Calculated properties

Q: What does DFT (r2SCAN) give for Si5Sn in Imm2, orthorhombic (under uniaxial strain of -1.5% in the [001] direction)?
A: The calculated band gap is 0.42 eV.

Q: What does DFT (r2SCAN) give for Ag2NaRbSe2Te4 in C2, monoclinic?
A: The volume is 32.1 Å³/atom.

Q: What does PET-MAD-S 1.6 (machine-learned potential) give for AgGa2Zn5 in I4/mmm, tetragonal (remark: without LO-TO splitting)?
A: The highest zone-center phonon is 188 cm-1.

Task: estimate the r2SCAN+D3(BJ)-ATM result for LuSbTeY in C2/m, monoclinic.
Answer: density of states within about 0.4 eV of the Fermi level 0.384 states/eV per atom and energy of mixing from Y2SbTe and Lu2SbTe in the R-3m structure -0.199 meV/atom